the reaction RuCp2(g) + 10 O2(g) → Ru(s) + 10 CO2(g) + 5 H2(g) by ωB97M(2) with measured sublimation enthalpies (remark: the same calculation in ωB97M-V missed its lab check) → enthalpy change of the reaction at 298 K -42.01 eV
bare monoclinic HfO2(-111), F atom (bonded to 2 Hf of the surface) of the adsorbed product of the step MoF6 → MoF5* + F*, coverage 0.76 per nm² by PBEsol ΔSCF on r²SCAN+rVV10 geometries (remark: not checked against measurements; the product may have lower forms) → F 1s binding energy shift relative to F bonded to Mo in gas-phase MoF$_{6}$ -2.82 eV
gas-phase reaction Y(OEt)3 → Y(OEt)2 + OEt by a collision-limit estimate on CCSD(T)//PBE0-D3(BJ) (remark: not checked against measurements) → log10 of an upper bound on the high-pressure rate constant in s⁻¹ at 200 °C -32.8, log10 of an upper bound on the high-pressure rate constant in s⁻¹ at 300 °C -23.8, log10 of an upper bound on the high-pressure rate constant in s⁻¹ at 400 °C -17.5
Mn substituting for Se in free-standing monolayer 2H-WSe$_{2}$ by rev-vdW-DF2 (remark: such values missed their lab check) → (+1/0) defect level above the top of the valence band -0.20 eV, (+1/0) defect level below the bottom of the conduction band 1.80 eV, ε(+1/0) − E$_{vac}$ -5.51 eV, (0/-1) defect level above the top of the valence band 1.65 eV, (0/-1) defect level below the bottom of the conduction band -0.05 eV, ε(0/-1) − E$_{vac}$ -3.67 eV
gas-phase dissociative ionization e⁻ + SiHEt3 → SiHEt2 + C2H5⁺ + 2 e⁻ by CCSD(T)//ωB97X-D3(BJ) (remark: not checked against measurements) → thermochemical threshold E$_{th}$(0 K) 11.81 eV
a-Si$_{2}$N$_{2}$O with mixed termination (1.7 NH$_{2}$ + 3.4 OH + 3.4 NH per nm²), reaction GeH4 → GeH3* + H* (with the H going to the surface's N or O, opening one of the surface's Si-N bonds), in-plane cell area 1.18 nm² by HSE06-D3(BJ)//r²SCAN+rVV10 (remark: r2SCAN+rVV10 missed its lab check on barriers; an unconfirmed saddle; its edge-sharing tetrahedra may be unusually reactive; one patch of a glass that a learned potential made; the slab has a lower form) → surface reaction barrier starting from the adsorbed state 1.75 eV, ΔE‡ relative to the separated reactants 1.40 eV
an isolated pair of neutral Ti and Y atoms, lowest electronic state found, relative to the separate atoms by scalar-relativistic PBE0 (remark: not checked against measurements) → interatomic potential energy U(r) at r = 2 Å -0.180 eV, interatomic potential energy U(r) at r = 2.2 Å -0.700 eV
L12 Pt3Ag [Pm-3m] by GGA-PBEsol (remark: not checked against measurements) → ρλ at constant λ 6.75 ×10⁻¹⁶ Ω m²
wurtzite Al$_{0.67}$Sc$_{0.33}$N with Mg on 12.5% of the cation sites and compensating vacancies on 4.17% of the N sites, fully relaxed Al$_{26}$Sc$_{16}$Mg$_{6}$N$_{46}$ supercell, one special quasi-random structure by HSE (remark: the same calculation in r2SCAN+rVV10 missed its lab check) → ion-clamped dielectric constant perpendicular to c 4.76, electronic dielectric constant along [0001] 5.07
reaction Rh(acac)(cod)* → Rh(acac)* + cod* on Rh(111) precovered with 10.2 Si per nm², 1.57 nm² cell, acac: acetylacetonate, cod: 1,5-cyclooctadiene by optB88-vdW//rev-vdW-DF2 (remark: the same calculation in rev-vdW-DF2 missed its lab check on clean surfaces' barriers; the barrier may be far too high, as the path may not begin at the reactant's lowest pose; the surface itself rearranges; the clean surface's value is doubtful; only an estimate, as no saddle converged; it binds differently on the clean surface) → ΔE$_{a}$,app (covered − clean), with gas-phase reference states -1.09 eV
NH$_{3}$* → NH$_{2}$* + H* on the Al-terminated Al$_{3}$Ta(110) surface by rev-vdW-DF2 → transition-state N–H bond length for the bond being broken 1.51 Å, imaginary frequency of the transition state (magnitude, rigid slab) 1343 1/cm, net adsorbate charge at the transition state from Bader analysis -0.89 e, zero-point energy correction to the forward activation energy -0.23 eV
•Ga≡N3 defect near the interface of SiO$_{2}$ on polar-face GaN, 0.7 Å into the GaN from interface 1, the Ga face, (0001), of GaN against SiO2, total charge 0, reaction: Ga-H → bare Ga + H on a nearby anion by HSE (remark: one path at one site in one model; not checked against measurements) → forward barrier height 1.71 eV, activation energy for the reverse reaction, E$_{a}$,r 0.05 eV, energy of reaction (final minus initial state) 1.66 eV
4H-silicon carbide [P6$_{3}$mc], Be substitutional on C (Be$_{\mathrm{C}}$), 4H structure, k site of the C sublattice, defect charge -2, 1e20 defects per cm³, phonon-carrier scattering excluded, isotropic average by PBEsol (partly with r²SCAN force constants) + T-matrix and Boltzmann transport (remark: the same calculation in r2SCAN missed its lab check on dopants that give free carriers; the defect's scattering is probably a little low; the change in the bonds probably reaches beyond the atoms calculated) → relative decrease in lattice thermal conductivity κ$_{L}$ at 300 K 41 %, increase in thermal resistivity at 300 K 1.6 m K/kW
Al in place of one N atom 2.4 Å below the N-terminated ε-TaN(10-11) surface by RPBE on rescaled rev-vdW-DF2 geometries (remark: the same calculation in rev-vdW-DF2 missed its lab check on pure metals; metastable, as a structure with a displaced host atom lies lower) → substitution energy (Al taken from solid Al, N returned to gaseous NH3 minus 3/2 H2) 6.06 eV, energy of the impurity at this site relative to the same kind of site 4.8 Å deep (negative means more stable here) -1.26 eV
layered hexagonal GaN co-doped with 4.17 cat% Mg and 4.17 cat% Ti, held flat, fully relaxed Ga$_{44}$Mg$_{2}$Ti$_{2}$N$_{48}$ supercell, one special quasi-random structure by LDA (remark: the same calculation in HSE06 missed its lab check) → calculated bandgap (counting any defect levels) 1.76 eV
clean amorphous InGaZnO$_{4}$ surface, Cl atom (bonded to Ti, and to Ga of the surface) of intact adsorbed TiCl4, 0.86 nm⁻² coverage by PBEsol ΔSCF on r²SCAN+rVV10 geometries (remark: not checked against measurements; one small patch, and a learned potential made the glass) → Cl 2p3/2 binding energy shift relative to Cl bonded to Ti in gas-phase TiCl$_{4}$ -1.36 eV